Simulation summary

| Compound | Symmetry | System | Theory | Remark | Result |
|---|---|---|---|---|---|
| Cd2SeS | P-4m2, No. 115 | p-type transport | HSE06 with spin–orbit coupling | - | Seebeck coefficient at 600 K (doping 1e+18 per cm³) 625 μV/K; Seebeck coefficient at 600 K (doping 1e+19 per cm³) 428 μV/K; Seebeck coefficient at 600 K (doping 1e+20 per cm³) 243 μV/K; Seebeck coefficient at 600 K (doping 1e+21 per cm³) 108 μV/K |
| B20 RhGe | P213 | - | r2SCAN with spin–orbit coupling | The undoped crystal's own electrons and holes change the coefficient by 10 μV/K or more up to 10²¹ per cm³ at 300 K, up to 10²¹ at 600 K and up to 10²¹ at 900 K, and the second set's often at heavier doping and lower temperature too. Those values hang on the overlap, and on giving electrons and holes the same relaxation time. HSE06 gives these bands no gap | undoped Seebeck coefficient with scattering by density of states (300 K) -16 μV/K; undoped Seebeck coefficient with scattering by density of states (600 K) -29 μV/K; undoped Seebeck coefficient with scattering by density of states (900 K) -36 μV/K |